When C$_{19}$H$_{14}$N$_{2}$O$_{3}$ in P$\bar{1}$ is calculated with r2SCAN+rVV10 shifted to the HSE06 gap, the refractive index at long wavelengths is 1.85, the electronic permittivity is 3.42, the refractive index at 589 nm is 1.92, the birefringence at long wavelengths is 0.375, the birefringence at 589 nm is 0.429 and the Abbe number is 15.
When Cl$_{6}$TlV in R$\bar{3}$ is calculated with r2SCAN+rVV10 shifted to the HSE06 gap, the refractive index at long wavelengths is 2.67, the electronic permittivity is 7.14, the refractive index at 589 nm is 3.21, the birefringence at long wavelengths is 0.221, the birefringence at 589 nm is 0.380 and the onset of direct absorption at 1 per μm is 1.77 eV.